Task: estimate the r2SCAN+rVV10 result for ordered BaSe0.8S0.2 (space group Immm) (at 300 kelvin).
Answer: cubic anharmonicity of the forces at classical thermal amplitudes as a percentage of the harmonic term 20, % of heat-carrying phonon scattering from 4ph processes 11 and tunnelling contribution as a percentage of thermal conductivity 4

Task: estimate the r2SCAN+rVV10 result for AlIrBr6 (space group C2) (at 600 K).
Answer: cubic anharmonicity of the forces at classical thermal amplitudes as a percentage of the harmonic term 22, % of heat-carrying phonon scattering from 4ph processes 13 and tunnelling contribution as a percentage of thermal conductivity 4

Q: What does r²SCAN give for Sr2TmTaO6 (space group P21/c) (at 600 kelvin)?
A: The cubic anharmonicity of the forces at classical thermal amplitudes as a percentage of the harmonic term is 21, the % of heat-carrying phonon scattering from 4ph processes is 18 and the tunnelling contribution as a percentage of thermal conductivity is 34.

Task: estimate the r²SCAN result for Pt3Ge2 (space group Pnma) (at 300 kelvin).
Answer: cubic anharmonicity of the forces at classical thermal amplitudes as a percentage of the harmonic term 22, % of heat-carrying phonon scattering from 4ph processes 13 and tunnelling contribution as a percentage of thermal conductivity 24

Q: What does r2SCAN+U give for PrMnGeO5 (space group P-1) (at 600 kelvin)?
A: The cubic anharmonicity of the forces at classical thermal amplitudes as a percentage of the harmonic term is 21, the % of heat-carrying phonon scattering from 4ph processes is 9 and the tunnelling contribution as a percentage of thermal conductivity is 20.

Q: What does r²SCAN give for trirutile-type magnesium tantalate (at 600 kelvin)?
A: The cubic anharmonicity of the forces at classical thermal amplitudes as a percentage of the harmonic term is 20, the % of heat-carrying phonon scattering from 4ph processes is 20 and the tunnelling contribution as a percentage of thermal conductivity is 24.

Q: What does r²SCAN give for Cs2UO4 (cesium uranate) (space group I4/mmm) (at 300 kelvin)?
A: The cubic anharmonicity of the forces at classical thermal amplitudes as a percentage of the harmonic term is 18, the % of heat-carrying phonon scattering from 4ph processes is 11 and the tunnelling contribution as a percentage of thermal conductivity is 4.

Task: estimate the r2SCAN+U result for pyrochlore Tm2Mn2O7 (at 300 kelvin).
Answer: cubic anharmonicity of the forces at classical thermal amplitudes as a percentage of the harmonic term 13, % of heat-carrying phonon scattering from 4ph processes 21 and tunnelling contribution as a percentage of thermal conductivity 13

Q: What does r²SCAN give for ErAsSe (space group Pnma) (at 300 K)?
A: The cubic anharmonicity of the forces at classical thermal amplitudes as a percentage of the harmonic term is 17, the % of heat-carrying phonon scattering from 4ph processes is 9 and the tunnelling contribution as a percentage of thermal conductivity is 2.

Task: estimate the r²SCAN result for half-Heusler ZrCoSb (space group F-43m) (at 600 K).
Answer: cubic anharmonicity of the forces at classical thermal amplitudes as a percentage of the harmonic term 16, % of heat-carrying phonon scattering from 4ph processes 10 and tunnelling contribution as a percentage of thermal conductivity 1

Task: estimate the r²SCAN result for CrSbS (space group P213) (at 600 kelvin).
Answer: cubic anharmonicity of the forces at classical thermal amplitudes as a percentage of the harmonic term 23, % of heat-carrying phonon scattering from 4ph processes 6 and tunnelling contribution as a percentage of thermal conductivity 2

Q: What does r²SCAN give for Ag2ZnIn2S5 (space group Cm) (at 300 K)?
A: The cubic anharmonicity of the forces at classical thermal amplitudes as a percentage of the harmonic term is 23, the % of heat-carrying phonon scattering from 4ph processes is 34 and the tunnelling contribution as a percentage of thermal conductivity is 9.

Task: estimate the r²SCAN result for Ca2NF (calcium nitride fluoride) (space group Fd-3m) (at 300 kelvin).
Answer: cubic anharmonicity of the forces at classical thermal amplitudes as a percentage of the harmonic term 15, % of heat-carrying phonon scattering from 4ph processes 15 and tunnelling contribution as a percentage of thermal conductivity 14

Q: What does r²SCAN give for GeIrTe (space group P21/c) (at 600 kelvin)?
A: The cubic anharmonicity of the forces at classical thermal amplitudes as a percentage of the harmonic term is 19, the % of heat-carrying phonon scattering from 4ph processes is 6 and the tunnelling contribution as a percentage of thermal conductivity is 2.

Q: What does r²SCAN give for Zn2SnSiAs4 (space group I-4) (at 300 kelvin)?
A: The cubic anharmonicity of the forces at classical thermal amplitudes as a percentage of the harmonic term is 17, the % of heat-carrying phonon scattering from 4ph processes is 9 and the tunnelling contribution as a percentage of thermal conductivity is 1.

Task: estimate the r2SCAN+U result for BaNi3FeO8 (space group C2/m) (at 600 K).
Answer: cubic anharmonicity of the forces at classical thermal amplitudes as a percentage of the harmonic term 19, % of heat-carrying phonon scattering from 4ph processes 9 and tunnelling contribution as a percentage of thermal conductivity 7

Task: estimate the r2SCAN+U result for SrCaFe(PO4)2 (space group P-1) (at 600 kelvin).
Answer: cubic anharmonicity of the forces at classical thermal amplitudes as a percentage of the harmonic term 20, % of heat-carrying phonon scattering from 4ph processes 17 and tunnelling contribution as a percentage of thermal conductivity 43

Task: estimate the r2SCAN+rVV10 result for Ag3Hg2In3Te8 (space group P-4) (at 300 kelvin).
Answer: cubic anharmonicity of the forces at classical thermal amplitudes as a percentage of the harmonic term 24 and % of heat-carrying phonon scattering from 4ph processes 37

Q: What does r²SCAN give for epsilon-NiIn (at 600 kelvin)?
A: The cubic anharmonicity of the forces at classical thermal amplitudes as a percentage of the harmonic term is 27, the % of heat-carrying phonon scattering from 4ph processes is 15 and the tunnelling contribution as a percentage of thermal conductivity is 7.

Task: estimate the r²SCAN result for RuSi2 (space group Cmce) (at 600 kelvin).
Answer: cubic anharmonicity of the forces at classical thermal amplitudes as a percentage of the harmonic term 17, % of heat-carrying phonon scattering from 4ph processes 4 and tunnelling contribution as a percentage of thermal conductivity 6

Q: What does r²SCAN give for NaCl-type hafnium carbide (at 600 kelvin)?
A: The cubic anharmonicity of the forces at classical thermal amplitudes as a percentage of the harmonic term is 13, the % of heat-carrying phonon scattering from 4ph processes is 15 and the tunnelling contribution as a percentage of thermal conductivity is 1.

Task: estimate the r2SCAN+U result for LaNiO2 (space group P4/mmm) (at 300 kelvin).
Answer: cubic anharmonicity of the forces at classical thermal amplitudes as a percentage of the harmonic term 19, % of heat-carrying phonon scattering from 4ph processes 9 and tunnelling contribution as a percentage of thermal conductivity 4

Q: What does r²SCAN give for La2WO6 (space group P212121) (at 600 K)?
A: The cubic anharmonicity of the forces at classical thermal amplitudes as a percentage of the harmonic term is 21, the % of heat-carrying phonon scattering from 4ph processes is 11 and the tunnelling contribution as a percentage of thermal conductivity is 39.

Q: What does r²SCAN give for RuAsP (space group Pmn21) (at 300 kelvin)?
A: The cubic anharmonicity of the forces at classical thermal amplitudes as a percentage of the harmonic term is 12, the % of heat-carrying phonon scattering from 4ph processes is 2 and the tunnelling contribution as a percentage of thermal conductivity is 0.00.